Simulation summary

Within r²SCAN, LiSrCuO₂ (#8) (spin-restricted) is found to have a heat of formation of -1.9 eV atom⁻¹.

In the lab, Tm2S3 (cubic) shows a band gap of 2.43 eV. Within r²SCAN, Tm2S3 (C2/m) (remark: 4f levels left out) is found to have a calculated Eg of 1.6 eV.

LuRu3B2 (P6/mmm) was studied in r²SCAN, where its bulk modulus K equals 244 GPa.

Within r²SCAN, LaAg5In2 (Pm) is found to have a density ρ of 8.86 g/cm^3, a signed distance to the hull of all other phases (positive above) of 25 meV atom⁻¹, a cohesive energy of 3.12 eV atom⁻¹ and a total DOS at the Fermi energy of 0.38 per eV per atom.

Within r²SCAN, CrTa₁₇N₉ (#1) is found to have a density ρ of 15.22 g/cm^3, a signed distance to the hull of all other phases (positive above) of 37 meV atom⁻¹, a cohesive energy of 7.72 eV atom⁻¹ and a total DOS at the Fermi energy of 0.36 per eV per atom.

SrTiC (P4/nmm) was studied in r²SCAN (remark: the magnetic order is undecided), where its net magnetization equals 0.0 μ_B/atom.

Er2LuC2 (C2/m) was studied in r²SCAN, where its volume per atom equals 19 A^3/atom.

NaReSiO6 (P-1) was studied in r²SCAN, where its volume per atom equals 15 A^3/atom.

Within r2SCAN+rVV10, Y₂CoS₅ (#58) is found to have a volume per atom of 19 A^3/atom.

NaMoRe₂O₆ (#2) was studied in r2SCAN+rVV10, where its density ρ equals 7.85 g/cm^3, its signed distance to the hull of all other phases (positive above) equals 71 meV atom⁻¹ and its cohesive energy equals 5.83 eV atom⁻¹.

Y₂Ge₃N₄ (#139) was studied in r²SCAN, where its density ρ equals 6.11 g/cm^3, its signed distance to the hull of all other phases (positive above) equals 309 meV atom⁻¹, its cohesive energy equals 4.96 eV atom⁻¹ and its total DOS at the Fermi energy equals 0.15 per eV per atom.

Within r2SCAN+rVV10, WRh₃As₅ (#187) is found to have a heat of formation of -0.1 eV atom⁻¹.

AgTaSb2Te6 (P3) was studied in r2SCAN+rVV10, where its density ρ equals 7.23 g/cm^3, its signed distance to the hull of all other phases (positive above) equals 59 meV atom⁻¹, its cohesive energy equals 3.36 eV atom⁻¹ and its total DOS at the Fermi energy equals 0.34 per eV per atom.

HfTi₂N₄ (#62) was studied in r²SCAN, where its volume per atom equals 10 A^3/atom.

Within r²SCAN, Li₅RuO₄ (#12) is found to have a volume per atom of 10 A^3/atom.

RhBF₆ (#2) was studied in r²SCAN, where its net magnetization equals 0.0 μ_B/atom.